Formula  System  Theory  Remark  Result
wurtzite AlN co-doped with Zn (8.33% of cation sites) and Hf (8.33% of cation sites)  (0001) film, ε_xx = ε_yy = -3%, single SQS cell (Al40Zn4Hf4N48), single ferroelectric domain  DFT (r2SCAN)  not checked against measurements  piezoelectric constant e33 1.19 C/m²; piezoelectric constant e31 -0.81 C/m²; piezoelectric constant e15 -0.53 C/m²; piezoelectric constant e31,f of a clamped film -1.17 C/m²
HfO2 (polar orthorhombic, No. 29) doped with Al and Ta on 6.25% and 6.25% of the cation sites respectively  zero stress, single Hf28Al2Ta2O64 SQS, single domain, axis 1 ∥ long axis, axis 3 ∥ P (fluorite reference)  r2SCAN+rVV10  not checked against measurements  piezoelectric constant e33 -1.57 C/m²; piezoelectric constant e31 -2.39 C/m²; piezoelectric constant e32 -1.68 C/m²; piezoelectric constant e15 -0.41 C/m²; piezoelectric constant e24 0.67 C/m²
vacancy-compensated ZrO2:Y (space group Pca21, 12.5 at.% Y on a cation basis, 3.12% of O sites empty, dopants filling neighboring cation planes ⊥ c in turn)  unstressed Zr28Y4O62 supercell, single-domain, long axis labelled 1, positive 3 along the polarization relative to the fluorite parent phase  DFT (r2SCAN)  not checked against measurements; the polar phase is strongly distorted; functionals disagree widely  piezoelectric constant e33 0.47 C/m²
germanium-doped ZrO2 in the polar Pca2_1 phase, Ge on 6.25% of cation sites  film orientation (001), biaxial strain +2%, alloy model: one Zr30Ge2O64 SQS, domain state: single, tensor axes: 1 = long axis, 3 = P direction from the fluorite reference  r2SCAN+rVV10  not checked against measurements  piezoelectric constant e33 -2.29 C/m²; piezoelectric constant e31 -2.93 C/m²; piezoelectric constant e32 -2.00 C/m²; piezoelectric constant e15 -0.54 C/m²; piezoelectric constant e24 0.79 C/m²